First-principles data

## KAg23Ni7InF48 (P1)
r2SCAN+U results
magnetic moment: 0.09 μB/atom